We ran r2SCAN on C3N3OTi8 (R-3m) and found that its cell volume per atom is 10.3 Å³/atom. When LuPdAl (P-62m) is calculated with r2SCAN, the cell volume per atom is 18.9 Å³/atom.